First-principles data

At the MACE-MPA-0 (machine-learned potential) level, NaBiO2 in R-3m, No. 166 shows a minimum optical phonon frequency ω_min at the Γ point (imaginary modes negative) of -46.98 cm-1.
In experiments on ScCl3 (R-3), the density is 2.39 g/cm³ (rhombohedral, 298 K, X-ray density) and a = 6.38, c = 17.78 Å (α-TiCl3 type, X-ray diffraction). At the rVV10 level, scandium chloride in R-3, No. 148 shows a crystal density of 2.447 g cm⁻³, an average nearest-neighbor distance of 2.505 Å, a unit-cell edge length a of 6.383 Å, a lattice parameter c of 17.46 Å and an average Sc-site bond length (6 nearest neighbors) of 2.506 Å.
At the PBEsol level, ordered In0.5Ga0.5Sb in P3m1, No. 156 (at 6 GPa) (remark: without LO-TO splitting) shows a highest Γ-point phonon frequency of 234 cm-1.
At the PBE level, KLaZr2O6 in P4/mmm, No. 123 shows a minimum optical phonon frequency ω_min at the Γ point (imaginary modes negative) of -86.61 cm-1.